Simulation summary

Crystal & Space group & Case & Functional & Result \\
\hline
CaU₂O₆ & #71 & - & r²SCAN+U shifted to the HSE06 gap & refractive index n (λ → ∞) 2.24; ε∞ 5.03; refractive index at a wavelength of 589 nm 2.33; Δn (long-wavelength limit) 0.228; birefringence Δn at 589 nm 0.245; photon energy at which the direct absorption coefficient reaches 1 μm⁻¹ 2.87 eV \\
Sr3SnGe3 & Cmcm & - & r²SCAN & Sn-site Vzz -24.9 ×10²¹ V/m²; asymmetry parameter of the electric field gradient at Sn 0.19 \\
HfCoC & #189 & - & r²SCAN & elastic modulus c11 415 GPa; elastic modulus c12 147 GPa; elastic modulus c13 174 GPa; elastic modulus c33 443 GPa; elastic modulus c44 171 GPa \\
ErSi & Cmcm & - & r²SCAN & L* 71; a* value 1; b* -3; C* 3 \\
C₁₂H₁₂Cu₂O₄S₄ & #14 & - & HSE & theoretical band gap 2.9 eV \\
Sr₂Ca₃Pd₂ & #12 & - & r²SCAN & mean Bader basin volume V_Bader of Sr 26.7 Å³; mean Bader basin volume V_Bader of Ca 24.7 Å³; mean Bader basin volume V_Bader of Pd 50.7 Å³ \\
Mg2Ni3Zn & R-3m & - & r²SCAN & reflectivity (450 nm) 43 %; reflectivity (550 nm) 61 %; reflectivity (633 nm) 69 %; reflectivity (650 nm) 69 % \\
Sc2CoPd & Fm-3m & - & r²SCAN & reflectivity (450 nm) 42 %; reflectivity (550 nm) 47 %; reflectivity (633 nm) 54 %; reflectivity (650 nm) 56 % \\
Li7AsN4 & P42/nmc & - & r²SCAN & in-plane (ab) electron effective mass 0.36 m_0; me*[001] 1.2 m_0 \\
TiNiRhAu & Pmmm & - & r²SCAN & plasma energy ħω_p 2.54 eV; rms Fermi velocity ⟨v_F²⟩^(1/2) 4.81 ×10⁵ m/s; λ × ρ0 41.3 ×10⁻¹⁶ Ω m²; lowest plasma frequency ωp 2.25 eV; ħω_p (max) 2.98 eV; product of resistivity and electron mean free path along the most favourable axis 32.2 ×10⁻¹⁶ Ω m² \\
Ca₂SnS₃ & #71 & Mössbauer signal from 119Sn nuclei & r²SCAN & Sn Mössbauer isomer shift with respect to CaSnO₃ or SnO₂ 4.04 mm/s; ΔEQ(Sn) 0.47 mm/s; Sn-site Vzz -5.72 ×10²¹ V/m²; asymmetry parameter of the electric field gradient at Sn 0.03 \\
Fe₃(PO₄)₂·4H₂O & #14 & - & r²SCAN+U & closest H–O contact distance 0.98 Å; closest P–O contact distance 1.54 Å; closest Fe–O contact distance 2.02 Å \\
InAlS₃ & #36 & - & r²SCAN+rVV10 & hole effective mass along the b axis 0.73 m_0; mh* (∥ a) 1.5 m_0; effective hole mass along the crystallographic c axis 2.3 m_0 \\
Sc₂CoZn & #63 & - & r²SCAN & average Bader charge of Sc 1.44 e; average Bader charge of Co -1.54 e; average Bader charge of Zn -1.34 e \\
LaYH₂Cl₄ & #187 & - & r²SCAN+rVV10 & La 5d orbital occupancy per atom 1.8; La 4f orbital occupancy per atom 0.2; normalized first moment of the occupied La 4f projected density of states about the VBM -1.36 eV; Y 4d orbital occupancy per atom 1.7; H 1s orbital occupancy per atom 1.1; normalized first moment of the occupied H 1s projected density of states about the VBM -1.40 eV \\
Y₃Ag₄Al₄ & #71 & - & r²SCAN & L* 75; a* value 3; b* 13; C* 13 \\